When SrCaAs2 (space group P-62m, hexagonal) is calculated with r2SCAN and r2SCAN+rVV10, the electronic permittivity is 7.72, the ionic permittivity is 4.06, the refractive index is 2.78, the birefringence is 0.792, the reflectance below the gap is 0.221 and the electronic polarisability is 18.7 Å³ per formula unit.

We ran r2SCAN and r2SCAN+rVV10 on LiC3O3N3H3Cl (space group R3m) and found that its electronic permittivity is 2.57, its ionic permittivity is 1.69, its refractive index is 1.60, its birefringence is 0.278, its reflectance below the gap is 0.054 and its electronic polarisability is 12.9 Å³ per formula unit.

We ran DFT (r2SCAN) on Mg3CdS4 (space group P-43m, cubic) and found that its electronic permittivity is 4.13, its ionic permittivity is 2.72, its refractive index is 2.03, its birefringence is 0.000, its reflectance below the gap is 0.116 and its electronic polarisability is 22.7 Å³ per formula unit.

When B2AsP (space group P-4m2, tetragonal) is calculated with DFT (r2SCAN), the electronic permittivity is 9.08, the ionic permittivity is 0.08, the refractive index is 3.01, the birefringence is 0.008, the reflectance below the gap is 0.252 and the electronic polarisability is 8.80 Å³ per formula unit.

When C6H12N6O10Zn (space group P-1) is calculated with hybrid DFT (HSE06), the electronic permittivity is 2.65, the refractive index is 1.63, the birefringence is 0.263, the reflectance below the gap is 0.057 and the electronic polarisability is 26.8 Å³ per formula unit.

When hexagonal perovskite Ba5Ta4O15 is calculated with hybrid DFT (HSE06), the electronic permittivity is 4.17, the refractive index is 2.04, the birefringence is 0.101, the reflectance below the gap is 0.117 and the electronic polarisability is 42.3 Å³ per formula unit.

We ran hybrid DFT (HSE06) on Pd2OF2 (space group I41/amd, tetragonal) and found that its electronic permittivity is 3.42, its refractive index is 1.85, its birefringence is 0.156, its reflectance below the gap is 0.089 and its electronic polarisability is 10.0 Å³ per formula unit.

When YMoN3 (space group P21/m, monoclinic) is calculated with DFT (r2SCAN), the electronic permittivity is 7.29, the ionic permittivity is 12.8, the refractive index is 2.70, the birefringence is 0.234, the reflectance below the gap is 0.211 and the electronic polarisability is 12.4 Å³ per formula unit.

When rhombohedral perovskite lanthanum chromite is calculated with r2SCAN+U and HSE06, the electronic permittivity is 4.95, the ionic permittivity is 19.6, the refractive index is 2.23, the birefringence is 0.043, the reflectance below the gap is 0.144 and the electronic polarisability is 7.98 Å³ per formula unit.

We ran hybrid DFT (HSE06) on KPrP4O12 (space group P21) and found that its electronic permittivity is 2.49, its refractive index is 1.58, its birefringence is 0.016, its reflectance below the gap is 0.050 and its electronic polarisability is 19.9 Å³ per formula unit.

When Ca4N2S (space group Cmcm, orthorhombic) is calculated with hybrid DFT (HSE06), the electronic permittivity is 5.23, the refractive index is 2.29, the birefringence is 0.049, the reflectance below the gap is 0.153 and the electronic polarisability is 18.5 Å³ per formula unit.

We ran hybrid DFT (HSE06) on BaMoF6 (space group P-1, triclinic) and found that its electronic permittivity is 2.48, its refractive index is 1.57, its birefringence is 0.053, its reflectance below the gap is 0.050 and its electronic polarisability is 9.17 Å³ per formula unit.